r2SCAN run on NbRuAs in P6_3mc, no. 186 finished: net spin moment = 0.00 μB per atom
r²SCAN+rVV10 run on Na3NbSe4 in Pmn2_1, no. 31 finished: net spin moment = 0.00 μB per atom